Simulation summary

amorphous In-Zn oxide (In:Zn = 1:5), O atom (bonded to 4 Zn; 3.17 Å from the defect) at an O vacancy holding two H (charge +2; as one H on metal and a hydroxyl; the missing O was bonded to 4 Zn; nearest metals Zn at 1.9 Å, Zn at 2.0 Å, Zn at 2.2 Å, Zn at 2.4 Å and Zn at 2.7 Å) by LAK on r2SCAN geometries (remark: such values missed their lab check; a learned potential made the glass) -> NQCC C_Q for ¹⁷O 3.06 MHz
amorphous In-Zn oxide (In:Zn = 1:1), In atom (bonded to 6 O; 3.99 Å from the defect) at interstitial H (charge -1; as H on metal; nearest metals Zn at 1.6 Å, In at 1.9 Å, Zn at 2.2 Å, In at 3.2 Å and In at 3.2 Å) by LAK on r2SCAN geometries (remark: such values missed their lab check, which had only other elements; a learned potential made the glass; usually not the lowest form at this charge) -> ¹¹⁵In nuclear quadrupole coupling constant (C_Q) -174 MHz